Computed values

ωB97M-V//ωB97X-D3(BJ) gives gaseous RuO2H⁻ (anion of: hydridodioxoruthenium) a GS spin multiplicity of 1.

r2SCAN gives a Zn atom (bonded to 4 O; to 5 O without the defect; 2.59 Å from the defect) at an O vacancy (charge +2; the missing O was bonded to 2 In and 2 Zn; nearest metals Zn at 2.0 Å, In at 2.2 Å, In at 2.5 Å, Zn at 2.6 Å and Ga at 3.1 Å) in amorphous InGaZnO4 (remark: not checked against measurements; a learned potential made the glass; includes a lasting rearrangement of the glass; without the cell's charged background, about 0.2 eV higher per unit of positive charge; with the core hole its sign may differ) an initial-state ΔBE(Zn 1s) vs. the Zn mean in the defect-free film of 0.29 eV and a ΔE_B(Zn 1s, initial state) with respect to the same site in the defect-free cell of 0.42 eV.

PBE0-D3(BJ) on r²SCAN+rVV10 geometries gives the reaction Si-N + H2S → Si-SH + H-N of one molecule with one Si-N bond in amorphous Si3N4 (at one 1.81 Å bond picked as typical, with the attacked Si bonded to 4 N, and the leaving N to 3 Si at angles of 114° and 125° to the bond) (remark: a learned potential made the glass; the highest of 2 saddles; a higher saddle may lie on the way) a theoretical Γ-point band gap of the cell at the transition state of 4.04 eV.

rev-vdW-DF2//r²SCAN+rVV10 gives the reaction [C2H3O2]* + HfCpCl3 → Cl* + [C2H3O2]Hf(C5H5)Cl2 (HfCpCl3 = trichloro(cyclopentadienyl)hafnium) at a full inhibitor layer of acetic acid (bound by AcOH + OH* → C2H3O2* + H2O; 3.4 per nm²) on OH-terminated amorphous SiO2 (4.1 OH nm⁻²) (1.45 nm² surface unit cell) (remark: not checked against measurements; one patch of a glass that a learned potential made; the slab has a lower form) an energy change of reaction from isolated reactants to adsorbed products of -0.66 eV and a reaction energy including product desorption, relative to the separated reactants of 0.26 eV.

CCSD(T)//PBE0-D3(BJ) gives the gas-phase reaction SiH3(OH) → SiH2 + H2O (remark: not checked against measurements) a ΔH_rxn at 298 K of 306.0 kJ mol⁻¹.

rev-vdW-DF2 + harmonic transition-state theory predicts that C out-diffusion at the Al/Rh-terminated RhAl(110) surface (1.3 C/nm², subsurface (≤ 2.15 Å deep) → surface, most stable site of each) (remark: not checked against measurements; a lower route may have been missed) has a log10 k (k in s⁻¹) at 200 °C of 10.3, a log10 k (k in s⁻¹) at 300 °C of 10.8 and a log10 k (k in s⁻¹) at 400 °C of 11.1.

RPBE//rev-vdW-DF2 gives O2* → 2 O* on Co/Si-terminated CoSi2(110) (remark: not checked against measurements) a reaction energy with each species adsorbed separately of -4.27 eV.

rev-vdW-DF2 predicts that H(ads) on bare Mo(110), atomic adsorption (adsorbate surface density 0.89 × 10¹⁸ m⁻²) has a shortest interfacial H-Mo bond, adsorbate H to substrate Mo of 1.94 Å.

r²SCAN+rVV10 on rev-vdW-DF2 geometries gives an ordered monolayer of the thiol C18H38S (R-SH → RS* + H*, R = octadecyl, H* on a surface anion) on bare monoclinic ZrO2(-111) (remark: not checked against measurements; a small difference, which magnifies errors; at one density or more, protons moved, so the layer isn't quite the equation's product) a ΔE per added molecule (2.25 → 4.51 molecules/nm², ΔE < 0 favorable) of -2.3 eV.

DD-r²SCAN predicts that a cobalt-on-hafnium substitution (CoHf) in monoclinic HfO2 [P2_1/c, #14] (minimum-energy configuration at every charge state) (remark: not checked against measurements) has a charge-state -1 relaxation volume, Fermi level pinned to the valence band edge of -1.4 Å³ and a relaxation volume at charge -1, Fermi level at the bottom of the conduction band of -2.6 Å³.

optB88-vdW//rev-vdW-DF2 gives CH2CHCHO on the (111) surface of rhodium (remark: the same calculation in rev-vdW-DF2 missed its lab check) an adsorption energy, with more negative values meaning stronger binding of -2.05 eV and an energy of formation from CH4(g), H2O(g) and H2(g) of 2.43 eV.

DD-r²SCAN gives Cr on Hf's site in HfZrO4 [Pc] (an ordered alloy, in its lowest form at each charge) (remark: the supercell may bias an open shell's anisotropy; not checked against measurements) a lowest principal value of the elastic dipole tensor for q = -1, E_F = E_VBM (positive = expansive) of -4.4 eV, an intermediate principal double-force moment of the defect (elastic dipole, positive = expansive), charge -1, Fermi level at the top of the valence band of -3.2 eV and a highest elastic dipole principal value for the defect with charge -1, Fermi level at the top of the valence band (expansion positive) of 3.3 eV.

rev-vdW-DF2 predicts that Ag_4 on Si(111):CH3, one CH3 per outermost Si atom (unreacted on the surface) (remark: the same calculation in r2SCAN+rVV10 missed its lab check; the flat form may be barely stable, or a saddle) has an energy of the heaped or upright form less the flat-lying form of -0.10 eV.

r²SCAN+rVV10 predicts that one Li atom on a free-standing 1H-WS2 monolayer with an S tetravacancy, two adjacent sites vacant in both the top and bottom faces (at its final position after adsorption) (remark: this method missed its lab check) has a magnitude of z relative to the sheet midplane of 2.46 Å.

ωB97M(2)//PBE0-D3(BJ) gives the gas-phase reaction SbCl2(hmds) → SbCl2 + hmds (hmds: bis(trimethylsilyl)amido) (remark: not checked against measurements) a DH_298 (bond dissociation enthalpy) of 318.4 kJ mol⁻¹.

RPBE//r²SCAN+rVV10 gives the reaction AlCl3(NH3)2* + 3 H* (on O) → Al vacancy holding 3 H + AlCl3(NH3)2(g) at a top Al atom (originally bonded to 3 O) on adsorbate-free amorphous Al2O3 (surface unit cell of 1.11 nm²) (remark: not checked against measurements; one patch of a glass that a learned potential made) an E_des of the etch product of 1.09 eV.